Calculated properties

* OS5W2 (I4/mmm, No. 139): PBEsol (remark: doubtful: the cell and its end members may not have kept one structure) mixing energy relative to WO3 and WS3 in the Pm-3m structure 42.22 meV atom⁻¹
* WSO2 (P4/mmm): r2SCAN (remark: doubtful: the cell and its end members may not have kept one structure) mixing energy relative to WO3 and WS3 in the Pm-3m structure 5.712 meV atom⁻¹
* WS2O (P4/mmm): TPSS (remark: doubtful: it includes the strain energy of another functional's geometry) mixing energy relative to WO3 and WS3 in the Pm-3m structure 8.438 meV atom⁻¹